Formula, System, Method, Remark, Quadrupole interaction constant C_Q of the ⁷¹Ga nucleus [MHz], Quadrupole asymmetry parameter η
amorphous In-Ga oxide (In:Ga = 1:5), "Ga atom (bonded to 4 O; 3.21 Å from the defect) at an O vacancy with one H 4.1 Å away (charge +1; as H on metal; the missing O was bonded to 3 Ga; the metals nearest to the vacant site are Ga at 2.2 Å, Ga at 2.6 Å, Ga at 2.9 Å, Ga at 3.1 Å and Ga at 3.1 Å)", DFT (r2SCAN), such values missed their lab check; a learned potential made the glass, 15.3, 0.62